{"formula": "FrK2As", "sg": "Fm-3m", "xc": "PET-MAD-S 1.6 (machine-learned potential)", "bulk elastic modulus [GPa]": 22}
{"formula": "monoclinic Na2AgCl3", "sg": "C2/m", "xc": "r²SCAN", "bulk elastic modulus [GPa]": 34}
{"formula": "Ti3NbCo4Si4", "sg": "Pm", "xc": "MACE-MPA-0 (machine-learned potential)", "bulk elastic modulus [GPa]": 143}
{"formula": "tetragonal CaCu2GeS4", "sg": "I-42m", "xc": "PET-OMat-S+D3(BJ) (machine-learned potential)", "bulk elastic modulus [GPa]": 60}
{"formula": "Pt2NiAl4", "sg": "R-3m", "xc": "GGA-PBEsol", "bulk elastic modulus [GPa]": 164}
{"formula": "triclinic ScPd4Au5", "sg": "P-1", "xc": "GGA-PBEsol", "bulk elastic modulus [GPa]": 176}
{"formula": "rhombohedral CaPd4In2Sn", "sg": "R-3m", "xc": "GGA-PBEsol", "bulk elastic modulus [GPa]": 109}
{"formula": "rhombohedral B4P2AsSb", "sg": "R3m", "xc": "PET-OMat-S (machine-learned potential)", "bulk elastic modulus [GPa]": 130}
{"formula": "TaV3Ga2C2", "sg": "P3m1", "xc": "HSE", "bulk elastic modulus [GPa]": 197}
{"formula": "rhombohedral Pt3Cu4Al", "sg": "R3m", "xc": "EAM (force field)", "bulk elastic modulus [GPa]": 156}
{"formula": "rhombohedral GaAlO3", "sg": "R3c", "xc": "r²SCAN", "bulk elastic modulus [GPa]": 245}
{"formula": "orthorhombic CoPd3Zr2Si4", "sg": "C222", "xc": "PET-OMat-S (machine-learned potential)", "bulk elastic modulus [GPa]": 160}
{"formula": "chalcopyrite CdSnSb2", "xc": "GGA-PBEsol", "bulk elastic modulus [GPa]": 43}
{"formula": "hexagonal LaYSc6", "sg": "P-6m2", "xc": "PET-OMat-S (machine-learned potential)", "bulk elastic modulus [GPa]": 43}
{"formula": "tetragonal BaGaAl", "sg": "P4/nmm", "xc": "GGA-PBEsol", "bulk elastic modulus [GPa]": 29}
{"formula": "orthorhombic FeCo4Pd3Pt2", "sg": "Pmmm", "xc": "PET-OMat-S (machine-learned potential)", "bulk elastic modulus [GPa]": 138}